Computed values

- Ag2AuBr6 (P2_1/c, No. 14): r²SCAN+rVV10 density 5.89 g/cm³, energy above competing phases 24 meV/atom, cohesive energy 2.39 eV/atom, states at Fermi level 0.31 per eV per atom
- Zn5SeS4 (I-4m2, No. 119): DFT-r2SCAN net moment 0.00 μB per atom
- Ag2HgGeTeS3 (Cm, No. 8), (110) surface: DFT-r2SCAN surface energy 0.27 J/m²
- NiSn (Pmmn, No. 59): DFT-r2SCAN net moment 0.00 μB per atom
- Gd2Ni2In (Cmmm), (010) surface: DFT-r2SCAN surface energy 1.18 J/m²
- BeAl2GeN4 (I-42m, No. 121), (102) surface: DFT-r2SCAN surface energy 2.44 J/m²
- RbAgO (I4/mmm, No. 139): the study of doping limits (r²SCAN, against HSE06's band edges) n-type doping limit below the conduction-band bottom -0.02 eV, p-type doping limit above the valence-band top 0.13 eV
- SrGa4O7 (C2/c, No. 15): DFT-r2SCAN mean electron mass 0.38 electron masses
- Zn3SeS2 (Cc, No. 9): an optimally tuned hybrid (PBE-based, with a spin-orbit correction) computed excess of the least direct gap over the band gap, by the optimally tuned hybrid 0.00 eV
- AgAl3As2Te2 (P-4m2), (001) surface: HSE06, as a correction to r²SCAN+rVV10 ionisation energy by HSE06 4.68 eV, electron affinity by HSE06 at the most stable face 3.14 eV
- Zr6MnBi2 (P-62m, No. 189): DFT-r2SCAN energy of formation -0.34 eV per atom
- Hg(SH)Br (P63mc): DFT-HSE06 computed band gap 2.09 eV
- AgZn2InTe4 (I-4, No. 82), carriers: holes: HSE06 with spin-orbit coupling where it matters, at 300 K density-of-states mass of the holes in HSE06 0.65 mₑ
- Zr9O2N4 (C2/m, No. 12), (310) surface: DFT-PBEsol work function 2.89 eV
- LiNi3O4 (P-1, No. 2): DFT-r2SCAN bulk modulus 175 GPa
- NiSnP (Pbca, No. 61): DFT-r2SCAN density 6.91 g/cm³, energy above competing phases 42 meV/atom, cohesive energy 4.05 eV/atom, states at Fermi level 0.07 per eV per atom
- TiPt2 (Immm): DFT-r2SCAN bulk modulus 234 GPa
- Li2Au4In3 (C2/m): DFT-r2SCAN net moment 0.00 μB per atom
- Ti3SnO8 (P2, No. 3): HSE06 with spin-orbit coupling where it matters, over all directions mean electron mass 1.46 electron masses
- Ti9SnO20 (C2/m, No. 12): the study of doping limits (r²SCAN, against HSE06's band edges) n-type doping limit below the conduction-band bottom 0.20 eV, p-type doping limit above the valence-band top 1.43 eV
- Sr2GeO4 (Pna2_1, No. 33), Ge-site Al (Al_Ge): r²SCAN, against HSE06's band edges defect's donor level, below the conduction-band bottom 4.10 eV
- CaFeP2O7 (P-1, No. 2), neutral vacancy on the Fe sublattice (V_Fe), Fe-rich chemical potentials: r²SCAN+U defect formation energy 3.26 eV
- Sc3AsS2 (Immm, No. 71): DFT-r2SCAN energy of formation -1.95 eV per atom
- GdCrO3 (Pnma, No. 62): DFT-r2SCAN bulk modulus 204 GPa
- PtGeS (Pca2_1, No. 29): G0W0 with spin-orbit coupling computed band gap 1.43 eV
- Sc2Ni3Ge4 (Cmce, No. 64): DFT-r2SCAN energy of formation -0.60 eV per atom
- Li3MgAg6 (P4mm, No. 99): DFT-r2SCAN bulk modulus 58 GPa
- Gd3Pt5 (P-62m, No. 189): r²SCAN+rVV10 volume 20.3 Å³ per atom
- MgAuZn2 (P63mc): DFT-PBEsol volume 16.7 Å³ per atom
- beta-CoAl, (110) surface: RPBE adsorption energy of O by RPBE -0.39 eV, adsorption energy of C by RPBE 1.93 eV, adsorption energy of C less that of O by RPBE 2.323 eV
- Ag2SnTe3 (Imm2, No. 44), neutral vacancy on the Te sublattice (V_Te), Te-rich chemical potentials: r²SCAN+rVV10 defect formation energy 1.23 eV
- Sr3Ir (Pnma, No. 62), (010) surface: r²SCAN+rVV10 surface energy 0.45 J/m²